Computed values

## clean (-111) face of HfO2 in the monoclinic phase, surface O atom (bonded to 3 Hf, and to Si of the adsorbate; 0.5 Å below the adsorbate-free surface's top heavy atom) beside intact adsorbed SiH(NMe2)3, coverage = 0.76/nm2
PBEsol ΔSCF on r2SCAN+rVV10 geometries results
remark: its lab check passed, but had no case like this
core-level O 1s binding energy (from the vacuum level of the adsorbate-free surface, calibrated to one measured line): 536.12 eV
core-level O 1s binding-energy shift (relative to the substrate's own line): 0.47 eV